DFT results

Task: estimate the PBE+D3(BJ) result for CaCd2Cl8Mg (P2/m) (+2.25% shear deformation between [010] and [100]).
Answer: conduction-band effective mass 0.47 m_e

Task: estimate the DFT (LDA) result for AlAsFeMn (P21) (+2% strain along the [100] axis, no transverse cell relaxation).
Answer: net magnetic moment μ 0.74 Bohr magnetons per atom

Task: estimate the GFN1-xTB (tight binding) result for Ge9Si (R3m).
Answer: lowest q = 0 optical phonon frequency ν_opt (minus sign if imaginary) 38.57 cm-1

Task: estimate the DFT (PBE) result for GePt2Si (P4/mmm).
Answer: elastic constant C13 152.9 GPa, elastic constant C33 182.6 GPa, elastic constant C44 15.76 GPa, Poisson's ratio (Hill) 0.455, longitudinal sound velocity v_l (polycrystalline) 3.718 km/s and transverse wave speed c_T in a polycrystalline solid 1.066 km/s

Q: What does PET-OMAD-S (machine-learned potential) give for Si4Ti3Zr (Pm) (uniaxial [100] strain of -2.4%)?
A: The volume per atom is 15.1 Å³ per atom.

Task: estimate the DFT (PBEsol) result for AlCo (Pm-3m) (on the lattice of HfCo) (remark: doubtful).
Answer: isotropically averaged Drude plasma energy 3.456 eV and bulk resistivity × MFP, directional mean 14.91 10⁻¹⁶ Ω m²

Q: What does DFT (PBEsol) give for Al2In2N3P (Pmm2) (biaxially strained by +2.25% in the (001) plane)?
A: The volume per atom is 15.0 Å³ per atom.

Q: What does PET-MAD-S 1.6 (machine-learned potential) give for N3NbTa2 (P-62m) (biaxially strained by -0.5% in the (0001) plane)?
A: The volume per atom is 10.7 Å³ per atom.